Simulation summary

* a free-standing (101) film of 8 cation layers cut from polar orthorhombic (Pca21) HfO2, polar axis c, 1×2 cell, with 1 × (F⁻ added on the positive face and O replaced by F on the negative face) per 73 Å² cell: r2SCAN+rVV10 (remark: not checked against measurements; the bare film is only metastable) change in ionisation energy from the bare film (from the bulk band edge, mean of both faces) 0.39 eV
* M-phase (P21/c) ZrO$_2$ ($\bar{1}$11) film with 5 layers of metal ions and vacuum on both sides, with 4 × (O replaced by NH) on each face per 44 Å² cell: r2SCAN+rVV10 (remark: not checked against measurements; sensitive to the arrangement of H) change in ionisation energy from the bare film (from the bulk band edge, mean of both faces) -2.12 eV